Calculated properties

1. NbMoS4 in P-6m2: PBE+D3(BJ) a 3.224 Å, c 11.95 Å
2. LuYAl2O6 in Imm2, substitutional hafnium on the lutetium site (HfLu), 1-in-4 replacement: DFT-PBE a 5.262 Å, b-axis lattice constant 7.443 Å, c 5.257 Å, ⟨d⟩ from the doped site to its 5 NNs 2.195 Å, lattice volume change on a per-atom basis -0.233 %
3. TiSnS4 in Imma, Sb substituting for Sn, 1 in 6: DFT-PBEsol a 6.862 Å, b-axis lattice constant 7.316 Å, c 10.17 Å, ⟨d⟩ from the doped site to its 6 NNs 2.566 Å, lattice volume change on a per-atom basis 0.279 %
4. MgZnW2O8 in P2, substitutional fluorine on the oxygen site (FO) (site 3 of 4), 1-in-16 replacement: DFT-PBE a 4.730 Å, b-axis lattice constant 5.758 Å, c 5.047 Å, mean nearest-neighbor distance dNN of the dopant site 2.037 Å, lattice volume change on a per-atom basis 0.734 %
5. ZnCo2S4 in I41/amd, Se substituting for S, 1 in 16: DFT-PBE a 6.833 Å, c 9.666 Å, ⟨d⟩ from the doped site to its 4 NNs 2.380 Å, lattice volume change on a per-atom basis 1.100 %
6. TiNb2TaC4 in P2/m: DFT-r2SCAN a 5.438 Å, b-axis lattice constant 3.141 Å, c 5.450 Å
7. In2AlSb3 in I-4m2: DFT-PBE a 4.585 Å, c 19.61 Å
8. HfTiGe2Si2 in F222, substitutional tin on the silicon site (SnSi), 8.33% Sn doping: DFT-PBE a 5.072 Å, b-axis lattice constant 8.701 Å, c 8.951 Å, ⟨d⟩ from the doped site to its 10 NNs 2.895 Å, lattice volume change on a per-atom basis 1.864 %
9. AlSb in I-4m2: DFT-PBE a 5.466 Å, c 3.139 Å, density 5.267 g/cm^3, mean nearest-neighbour (NN) spacing 2.843 Å, minimum atomic pair distance r_min 2.843 Å; vs observed: AlSb (cubic, F-43m): density 4.26 g/cm³ (298 K)
10. chalcopyrite LiInTe2: DFT-PBE a 6.525 Å, c 12.80 Å; vs observed: a = 6.398, c = 12.46 Å (chalcopyrite)
11. PtNiS2 in R3m: rev-vdW-DF2 a 3.498 Å, c 18.40 Å, density 8.119 g/cm^3, mean nearest-neighbour (NN) spacing 2.249 Å, average layer spacing d_avg 6.134 Å
12. shandite Co3Sn2S2: DFT-PBEsol a 5.291 Å, c 12.98 Å; vs observed: a = 5.369 Å (rhombohedral, 300 K)